Calculated properties

r²SCAN with HSE06 band edges + a hydrogenic model with r²SCAN's band mass run on orthorhombic MgZnO2 (space group Pmc21, No. 26), Li in an interstitial position (Li_i), ordered phase of the alloy (remark: a lower state may be missing; the host's gap may be too narrow) finished: donor level (+/0) above Ev = 3.78 eV, donor level (+/0) below Ec = 0.08 eV
DD-PBE0 on HSE06 geometries run on wurtzite GaN (space group P63mc), In on Ga's site next to Mg on Ga's site, charge 0, spin 1/2, about C1 symmetry, nucleus: Ga with 4 N at 1.92 to 1.95 Å, 5.05 Å from the atom with the most spin (remark: may not be the lowest state of this charge; the cell is far too small for this state; sensitive to the k-mesh; the isotropic part lacks core polarization) finished: ⁶⁹Ga isotropic hyperfine coupling = -30.3 MHz, axial hyperfine coupling constant b of ⁶⁹Ga (with A∥ = a + 2b) = 1.57 MHz
DFT (PBEsol) run on α-cristobalite SiO2(101) with 4.9 single silanols per nm², band of the Si-O stretch of OH bonded to Hf and Si (one mode per cell) at the reacting site after the step Hf-O-H* + SiH(NMe2)3 → Hf-O-SiH(NMe2)2* + HNMe2 (earlier: HfCl4 binds at O-H and loses Cl as HCl, then H2O replaces the grafted group's Cl with OH, releasing HCl (three times)), 1.6 nm² cell (remark: not checked against measurements; the product may have lower forms) finished: per-cell infrared absorption intensity for light polarized normal to the surface = 46 km/mol
optB88-vdW//rev-vdW-DF2 run on reaction Rh(Me-amd)(CO)2(g) + AlH3(N(CH3)3)(g) → Rh(s) + AlH2(Me-amd)(g) + N(CH3)3(g) + 2 CO(g) + 1/2 H2(g), Me-amd: N,N'-dimethylacetamidinate (remark: this method missed its lab check, putting depositions too far uphill) finished: electronic contribution to the reaction energy = 0.48 eV, reaction free energy ΔG(T = 200 °C, pi = 1 bar for each gas) = -1.34 eV, reaction free energy ΔG(T = 300 °C, pi = 1 bar for each gas) = -1.68 eV, reaction free energy ΔG(T = 400 °C, pi = 1 bar for each gas) = -2.01 eV
ωB97M-V/C-PCM//B3LYP-D4 run on the aqueous cleavage of the Ge-Ge bond of Ge(OH)F2-GeH3 (a cluster model of germanium) by OH⁻, 3 further explicit waters, etchant at 1 mol/L, associative path (remark: this method missed its lab check; ωB97M-V's barriers for Ge and SiGe are far above those from measured etch rates) finished: Gibbs free energy barrier at 25 °C (largest rise from the reactants or any preceding minimum) = 123.3 kJ/mol, log10 k (Eyring, per bond, k in s⁻¹, 25 °C, 1 M etchant) = -8.8
RPBE-D3//r²SCAN+rVV10 run on XeF2 adsorbed on Si(111), with one Cl on each top Si atom, coverage 0.87 per nm², intact (remark: not checked against measurements; at best metastable, as a reacted form is lower in r2SCAN+rVV10) finished: E_ads (negative for stable adsorption) = -0.16 eV
DFT (r2SCAN) run on trigonal Ta2C (space group P-3m1, No. 164), O bound to the C vacancy, O in 6-fold Ta coordination finished: smallest ħω of the three localized O modes in a rigid host lattice = 47 meV, energy quantum of the second-highest of the three localised oxygen vibrations with the host held fixed = 50 meV, highest vibrational mode energy ħω of O (host atoms fixed) = 50 meV
harmonic transition-state theory on rev-vdW-DF2 run on decomposition of SiCl4* to SiCl3* + Cl* over silicon-terminated NbSi2(10-12) with preadsorbed bromine (6.5 atoms/nm²), 1.53 nm² of surface per periodic cell (remark: this method missed its lab check on clean surfaces' barriers; the surface itself rearranges; the layer rearranges into a higher form than its reference, and a lower one may exist; DFT didn't follow the whole path; may be too fast, as any rise to the separated fragments isn't counted) finished: log₁₀ of the forward rate constant kf (s⁻¹) at 200 °C = -16.9, log₁₀ of the forward rate constant kf (s⁻¹) at 300 °C = -11.9, log₁₀ of the forward rate constant kf (s⁻¹) at 400 °C = -8.3, log10 of the probability of reaction per impinging gas molecule at 300 °C, provided the layer does not block it = -24.9
transition-state theory with Eckart tunneling on PW6B95-D3(BJ)//ωB97X-D3(BJ) run on protolytic elimination of HCl from SiHCl3 + HBr to form SiHBrCl2 in the gas phase (remark: the same calculation in ωB97M-V missed its lab check on rates) finished: log10 rate constant (cm3 molecule-1 s-1, 100 °C, high-P limit) = -34.0, log10 rate constant (cm3 molecule-1 s-1, 200 °C, high-P limit) = -29.5, log10 rate constant (cm3 molecule-1 s-1, 300 °C, high-P limit) = -26.5, log10 rate constant (cm3 molecule-1 s-1, 400 °C, high-P limit) = -24.4
r²SCAN+rVV10 run on bare TiN(100), reaction AlCl3 → AlCl2* + Cl* (dissociative adsorption), 1.16 nm² cell finished: net Bader charge of the reacting Ti atom at the saddle point = 1.91 e, net Bader charge of the reacting N atom at the saddle point = -1.99 e, net Bader charge of the reacting Al atom at the saddle point = 1.66 e, net Bader charge of the reacting Cl atom at the saddle point = -0.72 e
rev-vdW-DF2//r²SCAN+rVV10 run on clean cation-polar (A) GaAs(111)-2×2 surface, reaction Al(CH3)3(g) → Al(CH3)2* + CH3* (dissociative adsorption; Al(CH3)2 goes to the As atom and CH3 to the Ga atom) at two bonded surface atoms (bare Ga and bare As), cell cross-section 1.66 nm² parallel to the surface (remark: not checked against measurements) finished: binding energy before reaction (negative if bound) = -0.61 eV, overall reaction energy, from the separated reactants to the product = -0.98 eV
DFT (r2SCAN) run on amorphous phase of In-Ga-Zn-O with 5:1:3 cation stoichiometry, Ga atom (bonded to 4 O; 2.89 Å from the defect) at an O vacancy with one H 2.4 Å away (charge -1; as H on metal; the missing O was bonded to 2 In, 1 Ga and 1 Zn; the metals nearest to the vacant site are In at 1.5 Å, In at 1.8 Å, Zn at 2.6 Å, Ga at 2.9 Å and Zn at 3.7 Å) (remark: such values missed their lab check; a learned potential made the glass; it may ionize in a larger cell; metals trap two of the electrons, and in HSE06 such forms are almost never as stable as charge +1) finished: ⁷¹Ga C_Q = 19.9 MHz, asymmetry parameter of the nuclear quadrupole interaction = 0.79
r²SCAN+rVV10//rev-vdW-DF2 run on reaction N2H4* → 2 NH2* on Mo(110) precovered with 1.1 PhMe per nm², 1.75 nm² of surface per periodic cell (remark: not checked against measurements) finished: surface reaction energy ΔE, each adsorbate in its own cell = -2.84 eV
DD-r²SCAN run on diamond (C), H-Be pair (H_i–Be_C), lowest-energy structure taken separately for each charge finished: lowest principal value of the force dipole tensor at defect charge q = 0 (positive when it dilates the crystal) = 9.2 eV, middle principal value of the elastic dipole tensor Pij at q = 0 (positive = expands the crystal) = 22.0 eV, highest principal component of the elastic dipole tensor, P_max (charge state 0, positive for expansion of the host) = 24.0 eV
CCSD(T)//ωB97X-D3(BJ) run on protolytic elimination of HF from Ru(NH2)2F3 + NH3 to form Ru(NH2)3F2 in the gas phase (remark: the same calculation in ωB97M-V missed its lab check on activation energies; its basis overbinds saddles with such heavy atoms, so the barrier is probably too low) finished: 298 K activation enthalpy for the doublet channel measured from the separated-reactant asymptote = 0.2 kJ/mol
hybrid DFT (HSE06) run on beta-Si3N4, Hf-Ge pair (Hf_Si–Ge_Si), charge -1, spin 1/2, about C1 symmetry, nucleus: Si with 4 N at 1.72 to 1.74 Å, 4.61 Å from the atom with the most spin (remark: this charge is never the stable one; the isotropic part lacks core polarization) finished: ²⁹Si isotropic hyperfine coupling constant = -65.9 MHz, anisotropic part b of the silicon-29 hyperfine interaction (where A∥ = a + 2b) = -3.77 MHz